When Rh substituting for Au in Au3Cu in Pm-3m (1 in 24) is calculated with optB86b-vdW, the mean density of states in a window of roughly ±0.4 eV centred on E_F is 0.303 states/eV per atom.
We ran DFT-r2SCAN on a neutral Ru-on-Na antisite (Ru_Na) in Na2RuF6 in P-31m (27-atom simulation cell, with respect to the elemental phases) (remark: doubtful: the reference from which the result counts may be unsound) and found that its formation energy is 4.78 eV.